- TaC (tantalum carbide) (space group #225), freestanding 1.12-nm-thick (100)-oriented thin film, 5-atomic-layer-thick film: r2SCAN (remark: not checked against measurements) energy per atom relative to the bulk crystal at 0 K 0.207 eV atom⁻¹, effective surface energy γ_eff at 0 K (excess energy per nominal area) 1.66 J/m²
- ruthenium silicide Ru2Si (space group #62), freestanding [010]-oriented nanowire, 0.79 nm in diameter,, modeled as a periodic Ru10Si5 cell of 15 atoms: RPBE on rescaled r²SCAN geometries (remark: not checked against measurements) energy per atom relative to the bulk crystal at 0 K 1.009 eV atom⁻¹, effective surface energy γ_eff at 0 K (excess energy per nominal area) 2.39 J/m²
- Ta2Si (ditantalum silicide) (space group #140), freestanding 1.76-nm-thick (101)-oriented thin film, 27 atomic planes, both surfaces ending in Ta 0.34 Å above the adjacent Si plane as cut: r2SCAN (remark: not checked against measurements) energy per atom relative to the bulk crystal at 0 K 0.313 eV atom⁻¹, effective surface energy γ_eff at 0 K (excess energy per nominal area) 2.75 J/m²
- Pt2Al3 intermetallic (space group #164), freestanding 1.06-nm-thick (01-12)-oriented thin film, 15-atomic-layer-thick film: RPBE on rescaled r²SCAN geometries (remark: not checked against measurements) energy per atom relative to the bulk crystal at 0 K 0.261 eV atom⁻¹, effective surface energy γ_eff at 0 K (excess energy per nominal area) 1.35 J/m²
- Re (rhenium) (space group #194), freestanding [2-1-10]-oriented nanowire, 0.45 nm in diameter,, periodic cell containing 3 atoms: r2SCAN (remark: not checked against measurements; magnetic here, unlike the bulk, perhaps spuriously) energy per atom relative to the bulk crystal at 0 K 3.111 eV atom⁻¹, effective surface energy γ_eff at 0 K (excess energy per nominal area) 3.83 J/m²
- Al3Zr (zirconium trialuminide) (space group #139), freestanding 0.42-nm-thick (110)-oriented thin film, D0_23 structure, 3-layer slab, both surfaces Al-terminated: PBEsol on rescaled r²SCAN geometries (remark: not checked against measurements; partly reconstructed from the ideal cut) formation energy per atom relative to the bulk compound at 0 K (chemical potential of excess atoms taken from aluminum metal) 0.717 eV atom⁻¹, surface energy per nominal area at 0 K (excess atoms referenced to Al metal) 1.42 J/m²
- Pt2Si (space group I4/mmm), free-standing 0.77 nm diameter [001] nanowire, 18 atoms per repeat, as Pt12Si6: RPBE on rescaled r²SCAN geometries (remark: not checked against measurements; run without spin, though it may be magnetic) energy per atom relative to the bulk crystal at 0 K 0.758 eV atom⁻¹, effective surface energy γ_eff at 0 K (excess energy per nominal area) 1.48 J/m²
- ZrN (zirconium nitride) (space group #225), freestanding 1.78-nm-thick (110)-oriented thin film, 11-atomic-layer-thick film: PBEsol on rescaled r²SCAN geometries (remark: not checked against measurements) energy per atom relative to the bulk crystal at 0 K 0.245 eV atom⁻¹, effective surface energy γ_eff at 0 K (excess energy per nominal area) 2.95 J/m²
- OsSi (osmium monosilicide) (space group #221), freestanding 0.21-nm-thick (110)-oriented thin film, 1-atom-thick layer: RPBE on rescaled r²SCAN geometries (remark: not checked against measurements) energy per atom relative to the bulk crystal at 0 K 1.510 eV atom⁻¹, effective surface energy γ_eff at 0 K (excess energy per nominal area) 1.94 J/m²
- OsAl (space group Pm-3m), free-standing 0.96 nm diameter [100] nanowire, 16 atoms per repeat, as Al8Os8: r2SCAN (remark: not checked against measurements; partly reconstructed from the ideal cut) energy per atom relative to the bulk crystal at 0 K 1.018 eV atom⁻¹, effective surface energy γ_eff at 0 K (excess energy per nominal area) 2.90 J/m²
- Ni2Al3 (space group P-3m1), free-standing 0.42 nm thick (10-10) film, 4 atomic layers, both faces Al-terminated: PBEsol on rescaled r²SCAN geometries (remark: not checked against measurements) formation energy per atom relative to the bulk compound at 0 K (chemical potential of excess atoms taken from aluminum metal) 0.636 eV atom⁻¹, surface energy per nominal area at 0 K (excess atoms referenced to Al metal) 1.57 J/m²
- ScAl intermetallic (space group #221), freestanding [110]-oriented nanowire, 1.36 nm in diameter,, modeled as a periodic Al18Sc18 cell of 36 atoms: PBEsol on rescaled r²SCAN geometries (remark: not checked against measurements) energy per atom relative to the bulk crystal at 0 K 0.588 eV atom⁻¹, effective surface energy γ_eff at 0 K (excess energy per nominal area) 1.69 J/m²
- PdSi (palladium monosilicide) (space group #62), freestanding [010]-oriented nanowire, 0.57 nm in diameter,, modeled as a periodic Pd3Si3 cell of 6 atoms: PBEsol on rescaled r²SCAN geometries (remark: not checked against measurements) energy per atom relative to the bulk crystal at 0 K 1.171 eV atom⁻¹, effective surface energy γ_eff at 0 K (excess energy per nominal area) 1.84 J/m²
- WC (tungsten carbide) (space group #187), freestanding 3.03-nm-thick (10-10)-oriented thin film, 24 atomic planes, top and bottom surfaces differ, upper one terminated by C: RPBE on rescaled r²SCAN geometries (remark: not checked against measurements) energy per atom relative to the bulk crystal at 0 K 0.149 eV atom⁻¹, effective surface energy γ_eff at 0 K (excess energy per nominal area) 3.42 J/m²
- Ni (nickel) (space group #225), freestanding 3-nm-thick (111)-oriented thin film, 15-atomic-layer-thick film: RPBE on rescaled PBEsol geometries (remark: not checked against measurements) energy per atom relative to the bulk crystal at 0 K 0.076 eV atom⁻¹, effective surface energy γ_eff at 0 K (excess energy per nominal area) 1.68 J/m²
- Ir (iridium) (space group #225), freestanding 5.12-nm-thick (111)-oriented thin film, 23-atomic-layer-thick film: r2SCAN (remark: not checked against measurements) energy per atom relative to the bulk crystal at 0 K 0.088 eV atom⁻¹, effective surface energy γ_eff at 0 K (excess energy per nominal area) 2.51 J/m²